Simulation summary

At the PBEsol level, MgMnIn4Se8 (R3m) (remark: doubtful) shows a density of states within about 0.4 eV of the Fermi level of 0.163 states/eV per atom.